First-principles data

Q: What does r2SCAN give for Y incorporated on the Ti sublattice next to Mg incorporated on the Ti sublattice (Y_Ti–Mg_Ti) in anatase TiO2 (charge -1, atom: Y with 6 O at 2.12 to 2.27 Å, part of the defect)?
A: The Y Bader charge q (ground state) is 2.22 e.

Q: What does HSE06 on r2SCAN+rVV10 geometries give for monolayer NbOClI (NbOI2 type, ordered Cl/I bridges, metals paired across the chlorine bridges) (in a form with no polar shift, on the polar form's lattice) (remark: not checked against measurements)?
A: The relative energy (polar phase set to zero) is 57.35 meV per 8-atom cell.

Task: estimate the r2SCAN+rVV10 result for a surface Ti atom (bonded to H and 9 Ti; 0.1 Å below the adsorbate-free surface's top heavy atom; one of 2 alike) beside the adsorbed product of the step SiH4 → SiH3* + H* on clean Ti(0001) surface (coverage 0.84 per nm²) (remark: the product may have lower forms).
Answer: Ti–H bond length 1.96 Å, lower end of the Ti–Ti bond-length range 2.74 Å and upper end of the Ti–Ti bond-length range 3.00 Å

Q: What does HSE06 ΔSCF on r2SCAN geometries give for an O monovacancy next to F incorporated on the O sublattice (V_O–F_O) in C-type Sc2O3 (charge +1, atom: Sc with 4 O at 2.03 to 2.15 Å and 1 F at 2.27 Å, 2.0 Å from the defect) (remark: such values missed their lab check, which had only other elements)?
A: The Sc 2p binding energy shift with respect to the corresponding site in the pristine bulk is -0.73 eV and the ΔE_B(Sc 2p) relative to the perfect-crystal Sc site average is -0.76 eV.

Task: estimate the harmonic transition-state theory on rev-vdW-DF2 result for the reaction Ru(cyclo[C(C(CH3)2)CHCHC(CH3)CHCH])* → Ru* + cyclo[C(C(CH3)2)CHCHC(CH3)CHCH]* on Ru(0001) (remark: this method missed its lab check on barriers; an adsorbate's ring lies on the surface, and has nearly left its metal; the barrier may be too low, as DFT didn't follow the whole path).
Answer: log10 of the rate constant of the forward reaction in s⁻¹ at 200 °C 7.6, log10 of the rate constant of the forward reaction in s⁻¹ at 300 °C 8.3 and log10 of the rate constant of the forward reaction in s⁻¹ at 400 °C 8.8

Task: estimate the r2SCAN result for Ni at the Ru(0001)/O-terminated α-quartz SiO2(0001) coincidence interface (substituting on the most compressed Ru site, one solute atom per 0.82 nm², matched at 13:4 surface cells, rotated by 13.9°, SiO2 strained by -0.9% and -0.9%) (remark: not checked against measurements; an idealized interface, with no sites tried inside the SiO2).
Answer: E_seg vs. substitutional solute in bulk Ru (E_seg < 0: segregation favored) -0.38 eV

Q: What does harmonic transition-state theory on r2SCAN+rVV10//rev-vdW-DF2 give for the elementary step COOH* + * → COH* + O* on Ir(100) (remark: the same calculation in rev-vdW-DF2 missed its lab check on barriers)?
A: The log10 of the rate constant of the forward reaction in s⁻¹ at 200 °C is 4.1, the log10 of the rate constant of the forward reaction in s⁻¹ at 300 °C is 5.6, the log10 of the rate constant of the forward reaction in s⁻¹ at 400 °C is 6.6 and the log10 of the reverse rate coefficient in s⁻¹ per surface site at 300 °C, for unit coverages of the reacting species is 6.0.

Task: estimate the rev-vdW-DF2 result for the dissociation of adsorbed CH3CHCH2 into adsorbed CH3CCH2 and H on the Hf/N-terminated HfN(100) surface.
Answer: breaking C-H bond distance at the TS 1.75 Å, magnitude of the imaginary frequency at the transition state in the rigid-slab approximation 611 cm-1, net QTAIM charge on the adsorbate in the transition state -1.07 e and ZPE difference between transition state and initial state -0.13 eV

Task: estimate the HSE06 (partly with r2SCAN force constants) + T-matrix and Boltzmann transport result for Cu incorporated on the Si sublattice (Cu_Si) in 4H-SiC (4H polytype, hexagonal (h) Si site, charge -2, 1 unpaired electron, no free-carrier scattering, 1e20 defects/cm³, averaged over directions) (remark: the same calculation in r2SCAN missed its lab check on dopants that give free carriers; the defect's scattering is probably a little low; leaves out scattering by the defect's spin or reorientation; rough, as its electronic state depends on the k-points).
Answer: lattice thermal conductivity κ_L at 200 K 255 W m⁻¹ K⁻¹, lattice thermal conductivity κ_L at 400 K 122 W m⁻¹ K⁻¹ and lattice thermal conductivity κ_L at 600 K 85.5 W m⁻¹ K⁻¹

Q: What does ωB97M-V/C-PCM//B3LYP-D4 give for the aqueous cleavage of the Si-N bond of Si(NH2)3-N(SiH3)2 (a cluster model of silicon nitride) by HF with H3PO4 (3 further explicit waters, etchant at 1 mol/L, its parts already together, associative path) (remark: this method missed its lab check; no saddle was found, so a constrained structure stands in for it)?
A: The Gibbs energy of the fifth transition state relative to the separated reactants (Si-O forms, 25 °C) is -13.6 kJ/mol.

Task: estimate the r2SCAN result for the H interstitial next to P incorporated on the Si sublattice (H_i–P_Si) in alpha-quartz SiO2 (net spin 0 μB at charge +2 and 1 μB at charge +1) (remark: a lower electronic state was found; it has rearranged away from the named sites; one charge is never the lowest (negative U); the pair isn't bound at some charges; one vibration describes it poorly; from an extrapolated curve; such values missed their lab check).
Answer: Huang-Rhys parameter for charge state +1, from the relaxed geometry of charge state +2 110

Task: estimate the transition-state theory on rev-vdW-DF2//r2SCAN+rVV10 result for the reaction N-Zr(C5H5)(NH2)2* + NH3 → N-Zr(NH2)3* + CpH (co-reactant's ligand exchange; following N-H* + ZrCp(NMe2)3 → N-Zr(C5H5)(NMe2)2* + HNMe2 and then N-Zr(C5H5)(NMe2)2* + NH3 → N-Zr(C5H5)(NH2)(NMe2)* + HNMe2 and then N-Zr(C5H5)(NH2)(NMe2)* + NH3 → N-Zr(C5H5)(NH2)2* + HNMe2; the grafted Zr is bonded to one NH of the surface) on (0001) surface of β-Si3N4 covered with NH2 (6.0 nm⁻²) and NH (6.0 nm⁻²) (1.50 nm² cell) (remark: r2SCAN+rVV10 missed its lab check on barriers; a higher saddle may lie on the way).
Answer: log10 of the reaction rate per free site (s⁻¹) from the gas phase at 1 Torr and 100 °C -13.4, log10 of the reaction rate per free site (s⁻¹) from the gas phase at 1 Torr and 200 °C -10.0, log10 of the reaction rate per free site (s⁻¹) from the gas phase at 1 Torr and 300 °C -7.7, log10 of the reaction rate per free site (s⁻¹) from the gas phase at 1 Torr and 400 °C -6.1, log10(k_f/s⁻¹) at 100 °C starting from the adsorbed pre-reaction complex -9.7 and log10(k_f/s⁻¹) at 200 °C starting from the adsorbed pre-reaction complex -4.6

Task: estimate the HSE06 result for a Ga monovacancy next to Si incorporated on the Ga sublattice (V_Ga–Si_Ga) in zinc-blende GaP (charge +1, spin 3/2, about Cs symmetry, nucleus: Ga with 4 P at 2.34 to 2.39 Å, 5.98 Å from the atom with the most spin, mean of 2 alike) (remark: the ground state is unsure; the isotropic part lacks core polarization).
Answer: A_iso(⁶⁹Ga) -18.9 MHz and axial hyperfine coupling constant b of ⁶⁹Ga (with A∥ = a + 2b) 1.15 MHz

Q: What does rev-vdW-DF2 give for SiH2Cl2 adsorbed on Si-terminated TaSi2(10-12) precovered with 7.9 CH3O per nm² (1.53 nm² cell) (remark: the surface itself rearranges; the layer rearranges into a lower form than its reference; an adsorbed state may be short-lived; it may split as it lands; the layer has a lower arrangement that the search missed; the search may have missed a lower arrangement of the layer; may include a further rebuilding of the surface)?
A: The q_Bader(ads) is 0.00 e, the work function change upon adsorption, ΔΦ is 0.15 eV and the highest unscaled harmonic adsorbate frequency ω_max is 2230 cm-1.

Task: estimate the collision-limit rate theory on ωB97M-V//ωB97X-D3(BJ) result for the gas-phase protolysis Cu(hfac)(vtms) + CH3OH → Cu(CH3O)(vtms) + Hhfac (Hhfac: hexafluoroacetylacetone (enol), hfac: hexafluoroacetylacetonate, vtms: vinyltrimethylsilane, SiC5H12) (remark: this method missed its lab check on rates; no saddle was found, and the real rate may be far lower).
Answer: log10 P_rxn per collision (upper limit, 100 °C, high-P limit) -18.3, log10 P_rxn per collision (upper limit, 200 °C, high-P limit) -14.1, log10 P_rxn per collision (upper limit, 300 °C, high-P limit) -11.4 and log10 P_rxn per collision (upper limit, 400 °C, high-P limit) -9.5

Task: estimate the harmonic transition-state theory on RPBE//rev-vdW-DF2 result for Al(CH3)3(ads) → Al(CH3)2(ads) + CH3(ads) on Al3Ti(110) (Al termination, Br precoverage 8.6 nm⁻²) (1.4 nm² cell) (remark: the surface itself rearranges; the layer rearranges into a lower form than its reference; an adsorbed state may be short-lived; it may split as it lands; the layer has a lower arrangement that the search missed; counts from the reactant's rearranged layer; the top may be too high, as its layer is in a higher form than the reactant's; may include a further rebuilding of the surface; the reactant is unbound in this method, so this means little).
Answer: log10 of the rate constant of the forward reaction in s⁻¹ at 200 °C -2.5, log10 of the rate constant of the forward reaction in s⁻¹ at 300 °C -0.3 and log10 of the rate constant of the forward reaction in s⁻¹ at 400 °C 1.3

Task: estimate the r2SCAN+rVV10 result for one triplet O2 molecule in amorphous Nb2O5 (at one cell's bottleneck, centred 1.9 Å from the nearest atom of the undisturbed glass, closest contact O to O 2.32 Å, at the transition state) (remark: a learned potential made the glass; the search can miss sites where the gas takes an electron or reacts; what the saddle joins is unconfirmed; the top is approximate, as no saddle converged).
Answer: total Bader charge of the molecule -0.16 e, fraction of the free-molecule spin retained on the molecule 0.90, length of the intramolecular bond (r_intra) 1.234 Å, maximum atomic displacement of the glass 0.81 Å and distortion energy of the glass matrix 0.94 eV

Task: estimate the HSE06 result for In incorporated on the Pb sublattice (In_Pb) in galena (PbS) (with the pure elements as reservoirs) (remark: not checked against measurements).
Answer: E_form (E_F at midgap) 0.07 eV, favoured charge state with the Fermi energy at the middle of the band gap 1 e, formation energy E_f of the defect with charge +1 for a Fermi level at the top of the valence band -0.33 eV and formation energy E_f of the defect with charge -1 for a Fermi level at the top of the valence band 1.09 eV

Q: What does r2SCAN with HSE06 band edges give for the Mn interstitial (Mn_i) in FeSi-type RuSi (in the growth that favours it most, with chemical potentials relative to the elements of -0.42 eV for Mn) (remark: an unsure finite-size correction; a lower state may be missing; the defect may not keep this charge in a larger cell; not checked against measurements)?
A: The formation energy E_f of the defect with charge +4 for a Fermi level at the top of the valence band is 4.54 eV.

Q: What does HSE06 at r2SCAN's lattice give for Si incorporated on the Y sublattice next to N incorporated on the O sublattice (Si_Y–N_O) in cubic Y2O3 in Ia-3 (charge 0, C1 symmetry)?
A: The d(N–Si) at the defect is 1.741 Å and the average Si–O bond length over 3 bonds to the defect Si is 1.722 Å.

Task: estimate the r2SCAN-D4/SMD//B3LYP-D4 result for HF2⁻-mediated Si–O bond scission in the SiO2 model cluster SiF3-OSi(OH)3 in water (2 further explicit waters, etchant at 1 mol/L, associative path) (remark: this method missed its lab check).
Answer: free energy of the product complex with respect to the isolated reactants at 25 °C -52.1 kJ/mol

Q: What does RPBE on r2SCAN+rVV10 geometries give for the short-circuited Ir/o-Hf0.5Zr0.5O2/Ir heterostructure (polar Pca2_1 phase, all layers (111)-oriented) (6 cation planes thick, ordered alloy, fcc Ir strained to fit the film, abrupt single-domain model, polarization counted from cubic fluorite, with 1 O added for each outermost cation at its top interface, polarized away from the top interface) (remark: not checked against measurements)?
A: The top-interface n-type SBH change from its stoichiometric value is 1.01 eV.

Q: What does rev-vdW-DF2//r2SCAN+rVV10 give for a neutral Sc atom on Ga's site in H-covered GaN(000-1) (H on three top atoms in four, 1.05 nm² cell) (remark: r2SCAN+rVV10 missed its lab check)?
A: The subsurface segregation energy from layer 6 to layer 2, negative if favored is 0.01 eV and the segregation energy from the sixth to the fourth atomic layer, negative if favourable is -0.06 eV.

Task: estimate the rev-vdW-DF2 result for Al(CH3)3* → Al(CH3)2* + CH3* on CH2CHCH2-precovered (3.0 nm⁻²) Al/Rh-terminated RhAl(110) (1.01 nm² cell) (remark: this method missed its lab check on clean surfaces' barriers; the barrier may be too high, as the path starts above the reactants' lowest state; the saddle has no imaginary mode on a rigid slab; the layer rearranges into a higher form than its reference, and a lower one may exist).
Answer: transition-state energy relative to the adsorbed reactant 0.85 eV, reverse activation barrier from the separately adsorbed products 1.32 eV and saddle-point energy with respect to the gaseous reactant -0.32 eV